According to HSE06+D3(BJ), SrBi<sub>2</sub>O<sub>4</sub> in C2/m, no. 12 (+2% uniaxial strain along [001], other dimensions held) has a calculated band gap of 3.77 eV. At the B3LYP level, GaAl2AsSb2 in P3m1 shows a calculated band gap of 0.75 eV. According to PET-MAD-S 1.6 (machine-learned potential), Li<sub>3</sub>InAg<sub>2</sub>At<sub>6</sub> in P31m, no. 157 has an average volume per atom of 40.2 Å³ per atom. At the GGA-PBEsol level, Bi<sub>2</sub>SeO<sub>6</sub> in Ccce, no. 68 (remark: doubtful) shows a hole effective mass (harmonic mean over directions) of 1.569 m_0. According to HSE, Zn<sub>2</sub>Hg<sub>4</sub>TeSe<sub>5</sub> in Cm, no. 8 has a calculated band gap of 0.57 eV. According to PET-OMAD-S (machine-learned potential), InGaZnO<sub>4</sub> (IGZO) in R3m, no. 160 (+1.5% shear strain between [0001] and [11-20]) has an E<sub>strained</sub> − E<sub>unstrained</sub> of 0.475 meV/atom and a shear stress τ of 0.882 GPa. At the GGA-PBEsol level, Ga<sub>2</sub>GeS in I-42d, no. 122 shows a c<sub>33</sub> of 95.79 GPa, a c<sub>44</sub> of 44.45 GPa, a Voigt-Reuss-Hill Poisson ratio ν<sub>VRH</sub> of 0.265, a speed of sound (longitudinal, polycrystalline) of 4.837 km s⁻¹, a v<sub>t</sub> (polycrystal) of 2.736 km s⁻¹ and a Debye temperature from elastic constants of 323.8 K. According to PBEsol+DMFT, ZrWCoSi<sub>2</sub> in I-4m2, no. 119 has a largest screened d-shell local moment in the paramagnetic phase of 0.615 μB, a largest instantaneous d-shell magnetic moment of 1.520 μB and a quasiparticle mass renormalization of 1.528. At the r2SCAN+D3(BJ) level, Te<sub>2</sub>Se in P6<sub>3</sub>mc, no. 186 (+3% uniaxial strain along [1-100], other dimensions held) shows a lowest optical-branch frequency at the BZ center (negative for an imaginary mode) of 18.04 cm⁻¹. At the rVV10 level, SnTe<sub>2</sub> (tin ditelluride) in P6<sub>3</sub>/mmc, no. 194 (remark: without LO-TO splitting) shows a maximum zone-center phonon frequency (no LO-TO splitting) of 119 cm⁻¹. According to r²SCAN, K2O in Pnma (remark: without LO-TO splitting) has a maximum zone-center phonon frequency (no LO-TO splitting) of 331 cm⁻¹. According to LAK, NiRhSi<sub>4</sub> in P4/mmm, no. 123 has a calculated band gap of 0.00 eV.